Simulation summary

When the product complex of the gas-phase reaction Si(CH3)3(OCH3) + Si(OH)3(Si(OH)3) → Si(CH3)3(Si(OH)3) + Si(OH)3(OCH3) (singlet; second reactant: a molecular model of an oxygen vacancy, which is an Si-Si bond; surface modeled: silica) is calculated with PW6B95-D3(BJ)//ωB97X-D3(BJ) (remark: not checked against measurements), the ΔH(298 K) relative to separated reactants is -63.6 kJ mol⁻¹.
When the pre-reactive complex in the gas-phase reaction of MoF<sub>6</sub> with HN(CH<sub>3</sub>)<sub>2</sub> forming Mo(N(CH<sub>3</sub>)<sub>2</sub>)F<sub>5</sub> and HF (singlet) is calculated with ωB97M-V//ωB97X-D3(BJ) (remark: not checked against measurements), the ΔH(298 K) relative to separated reactants is -76.1 kJ mol⁻¹.
When the reactant complex of the gas-phase reaction RuCp2 + SiH(OSiH3)3 → RuHCp + Si(OSiH3)3(cyclo[CHCHCHCHCH]) (singlet; second reactant: a molecular model of a hydride; surface modeled: silica) is calculated with r²SCAN-D4//ωB97X-D3(BJ) (remark: not checked against measurements), the ΔH(298 K) relative to separated reactants is 87.1 kJ mol⁻¹.
We ran PW6B95-D3(BJ)//ωB97X-D3(BJ) on the reactant complex of the gas-phase abstraction Ru(EtCp)2 + CH3 → Ru(cyclo[C(CHCH3)CHCHCHCH])(EtCp) + CH4 (doublet) (remark: not checked against measurements) and found that its ΔH(298 K) relative to separated reactants is -5.9 kJ mol⁻¹.
We ran r²SCAN-D4//ωB97X-D3(BJ) on an intermediate of the gas-phase ligand exchange Nb(CH3O)5 + BH3 → NbH(CH3O)4 + BH2OCH3 (singlet, with both the old and the new bonds) (remark: not checked against measurements) and found that its ΔH(298 K) relative to separated reactants is -144.2 kJ mol⁻¹.
We ran PBE0-D3(BJ)//ωB97X-D3(BJ) on the product complex of the gas-phase reaction Zr(N(CH3)2)4 + SiH(NH2)3 → ZrH(N(CH3)2)3 + Si(NH2)3(N(CH3)2) (singlet; second reactant: a molecular model of a hydride on nitride; surface modeled: silicon nitride) (remark: not checked against measurements) and found that its ΔH(298 K) relative to separated reactants is -51.8 kJ mol⁻¹.
When the reactant complex of the gas-phase insertion MoH2Cp2 + SiH2 → MoH(SiH3)Cp2 (singlet) is calculated with r²SCAN-D4//ωB97X-D3(BJ) (remark: not checked against measurements), the ΔH(298 K) relative to separated reactants is -113.6 kJ mol⁻¹.
When an intermediate of the gas-phase reaction Ru(C2H5)Cp(CO)2 + cyclo[CH2SiH2CH2SiH2] → Ru(CH2SiH2CH2SiH2CH2CH3)Cp(CO)2 (singlet, whose only reacting bonds are the old Ru-C and the new Ru-C; second reactant: a molecular model of a carbosilane ring of two Si; surface modeled: a low-k organosilicate) is calculated with PW6B95-D3(BJ)//ωB97X-D3(BJ) (remark: not checked against measurements), the ΔH(298 K) relative to separated reactants is 172.1 kJ mol⁻¹.
When an intermediate in the gas-phase ligand-exchange reaction IrF<sub>6</sub> + Al(CH<sub>3</sub>)<sub>3</sub> → Ir(CH<sub>3</sub>)F<sub>5</sub> + Al(CH<sub>3</sub>)<sub>2</sub>F (quartet, whose only reacting bonds are the old Ir-F and the new Al-F) is calculated with PW6B95-D3(BJ)//ωB97X-D3(BJ) (remark: not checked against measurements; strong spin-orbit coupling is left out), the ΔH(298 K) relative to separated reactants is -235.0 kJ mol⁻¹.
We ran r²SCAN-D4//ωB97X-D3(BJ) on the reactant complex of the gas-phase reaction Al(CH3CH(CH3)O)(CH3)2 + SiH3NHSiH3 → Al(CH3CH(CH3)O)(N(SiH3)2)(CH3) + CH4 (singlet; second reactant: a molecular model of an imide bridge; surface modeled: silicon nitride) (remark: not checked against measurements) and found that its ΔH(298 K) relative to separated reactants is -79.6 kJ mol⁻¹.
When the reactant complex of the gas-phase ligand exchange Ir(EtCp)(chd) + AlCl3 → Ir(chd)Cl + Al(EtCp)Cl2 (singlet; chd: 1,3-cyclohexadiene) is calculated with PW6B95-D3(BJ)//ωB97X-D3(BJ) (remark: not checked against measurements), the ΔH(298 K) relative to separated reactants is -73.7 kJ mol⁻¹.
We ran PBE0-D3(BJ)//ωB97X-D3(BJ) on the reactant complex of the gas-phase abstraction Ni(tmeda)Cl2 + H → Ni(tmeda)Cl + HCl (doublet; tmeda: tetramethylethylenediamine) (remark: not checked against measurements) and found that its ΔH(298 K) relative to separated reactants is -98.0 kJ mol⁻¹.